Computed values

We ran derived from HSE06, and from the study of self-trapping (r2SCAN, with the carrier's self-interaction removed) on Li₄NCl in R-3m and found that its calculated bandgap minus the depth of the self-trapped hole (STH) level is 2.16 eV.

We ran PBEsol on GaZr₃Te₃ in P2₁/m and found that its total magnetic moment per atom is 0.00 μB/atom.

We ran r²SCAN on grossular (Ca₃Al₂Si₃O₁₂) and found that its density is 3.60 g/cm^3, its E_hull (compound itself excluded from the hull) is -28 meV per atom and its atomization energy per atom is 6.39 eV atom⁻¹. In the lab, it shows a density of 3.61 g/cm³ (grossular garnet, specific gravity).

We ran HSE06, as a correction to r2SCAN+rVV10 on copper aluminum telluride(110) surface in I-42d and found that its HSE06 ionization potential is 5.41 eV and its depth of the HSE06 conduction band minimum below the vacuum level is 3.16 eV.

When La₃SbS₆ in P2₁ is calculated with r²SCAN, the high-frequency dielectric constant ε∞ (r2SCAN) is 7.03.

When Cu₇Al(111) surface in Fm-3m is calculated with BEEF-vdW, on RPBE's structures, the ΔE_ads of S* (DFT, BEEF-vdW) is -1.29 eV.

We ran r2SCAN+rVV10 on K2GeSe4 in P21/c and found that its total magnetic moment per atom is 0.00 μB/atom.

When the (10-10) surface of Ti2SiC in P63/mmc is calculated with learned potential, on a structure that it relaxed and DFT didn't, the MLIP adsorption energy of Cl (MLIP-relaxed structure, no DFT relaxation) is -1.80 eV, the E_ads of OH (MLIP energy and geometry, no DFT relaxation) is -1.09 eV and the MLIP adsorption energy of Cl relative to that of OH (MLIP-relaxed structure, no DFT relaxation) is -0.71 eV.

When Zn₂Si₂SbAs₃(30-1) surface in C2 is calculated with r2SCAN+rVV10, the γ_surf is 0.87 J m⁻².

When Fe₂Nb₅VSe₂₀ in Pm is calculated with r2SCAN+rVV10, the average volume per atom is 21.8 A^3/atom.

We ran a hydrogen-like model (on r2SCAN+rVV10's band mass) on a B dopant on a Ge site in trigonal GST-147 (remark: a hydrogen-like estimate) and found that its depth of the defect donor level from the conduction band edge (HSE06 hybrid functional) is 0.00 eV and its deepest defect energy level above the VBM or below the CBM, whichever is closer (DFT-HSE06) is 0.00 eV.

When Ag₃AsSe₄ in I-42m is calculated with r²SCAN, the total magnetic moment per atom is 0.00 μB/atom.

We ran r²SCAN on Ca₂Ga₃ in Cmcm and found that its average volume per atom is 24.2 A^3/atom.

We ran r²SCAN on ZnGa₂GeN₄ in I-42m and found that its rigidity modulus is 108 GPa and its elastic modulus (E) is 273 GPa.

When LiTi4N5 in I4/m is calculated with r2SCAN, Reuss's bound at 300 K, the bulk modulus (Reuss bound) at room temperature calculated with r²SCAN is 248.1 GPa.

We ran r²SCAN on Mn₅Ir(001) surface in Cmmm and found that its γ_surf is 2.06 J m⁻².

We ran r2SCAN+rVV10 on ZrTa₂C in Cmmm and found that its rigidity modulus is 59 GPa and its elastic modulus (E) is 161 GPa.

We ran r²SCAN on Hf₄Ru₅In in R-3m and found that its B0 is 207 GPa.

We ran r²SCAN on Ni₂As in Cmc2₁ (remark: with most of the surface rearranged) and found that its elongation of the Wulff polyhedron is 1.13, its equilibrium crystal shape (ECS) flatness is 1.26, its dominant facet family's share of the equilibrium crystal shape (ECS) area is 21 %, its average surface energy γ_avg of the Wulff particle is 1.246 J m⁻², its formation energy at a particle size of 5 nm is -0.118 eV atom⁻¹ and its sphericity (Wulff construction) is 0.93.

When Sb2Te2S in R-3m is calculated with HSE06, the Eg (HSE06, freestanding monolayer) is 1.19 eV.

We ran r2SCAN+rVV10 on olivine lithium cobalt arsenate and found that its maximum local magnetic moment is 2.55 μ_B, its magnetisation μ0M is 0.00 T and its energy by which FM order is favored over the best competing order is -20 meV per magnetic atom.

We ran r2SCAN+U on LiCrMo₂O₈ in P-1 (element: O, face: (0 0 1)) and found that its formation energy of a surface O vacancy is 3.30 eV.

We ran r²SCAN on Y₄CO₃ in Pm-3m and found that its average volume per atom is 14.5 A^3/atom.

When Fe₂Co₃Al(010) surface in Cmmm is calculated with r²SCAN, the ΔE_C* (r2SCAN) is 1.919 eV, the *CH₃ adsorption energy ΔE from r2SCAN is 0.26 eV and the r²SCAN adsorption energy difference ΔE_C − ΔE_CH₃ is 1.66 eV.

When La₇TmNb₂₄O₇₂ in Cm (non-spin-polarized) is calculated with r²SCAN, the E_f is -3.11 eV atom⁻¹.

We ran r²SCAN on Ti₈O₁₃ in R-3 and found that its density is 4.08 g/cm^3, its E_hull (compound itself excluded from the hull) is 29 meV per atom and its atomization energy per atom is 6.73 eV atom⁻¹.

We ran r²SCAN on Au₂Al₂Sn in P-3m1 and found that its average volume per atom is 20.4 A^3/atom.

When Bi on Se's site in Mg2TeSe in R3m is calculated with the study of a defect (r2SCAN+rVV10, along one configuration coordinate), the full width at half height of the defect luminescence band at room temperature is 0.36 eV and the Huang-Rhys factor of the defect is 15.6.

When aluminium tantalate(111) surface in Pbcn is calculated with r²SCAN, the γ_surf is 1.49 J m⁻².

When ZnHfN₂(10-11) surface in P3m1 is calculated with r²SCAN, the γ_surf is 1.49 J m⁻².

We ran r2SCAN+rVV10 on antiperovskite La₃InO in Pm-3m and found that its rigidity modulus is 42 GPa and its elastic modulus (E) is 105 GPa.

When Gd2S3-type scandium(III) oxide (non-spin-polarized) is calculated with r²SCAN, the E_f is -3.69 eV atom⁻¹. In experiments on Sc2O3 (Ia-3), the formation enthalpy is -1910.6 kJ/mol, or -3.9604 eV/atom.